Simulation summary

Compound	Symmetry	System	Theory	Remark	Result
ordered Hf<sub>0.5</sub>Zr<sub>0.5</sub>O<sub>2</sub>	Pc, monoclinic	C<sub>O</sub>–Ti<sub>Hf</sub> pair, an ordered alloy, in its lowest form at each charge	DFT (r2SCAN)	not checked against measurements	lowest diagonal component of the elastic dipole tensor in its principal axes, for charge state -2 and a Fermi level at the valence band edge (positive if it swells the crystal) 0.0 eV; elastic dipole P<sub>mid</sub> (intermediate eigenvalue, positive for outward expansion of the crystal), charge -2, E<sub>F</sub> = VBM 7.5 eV; maximum eigenvalue of the elastic dipole tensor P<sub>ij</sub> for q = -2 and E<sub>F</sub> = E<sub>VBM</sub> (positive = expansive) 10.3 eV
anatase TiO<sub>2</sub>	I4<sub>1</sub>/amd, tetragonal	point defect Ge<sub>Ti</sub>	DFT (r2SCAN)	this charge state isn't settled	Bader charge on Ge for defect charge state q = +2 2.60 e